Calculations on a sulfur dopant on a nitrogen site paired with a magnesium dopant on an aluminum site in w-AlN (charge +1, spin 1/2, about Cs symmetry, nucleus: Al with 4 N at 1.86 to 1.96 Å, 1.96 Å from the atom with the most spin) with r2SCAN on HSE06 geometries (remark: the isotropic part lacks core polarization) yield an isotropic ²⁷Al hyperfine coupling a of -24.7 MHz and an axial ²⁷Al hyperfine coupling b (A∥ = a + 2b) of 1.99 MHz.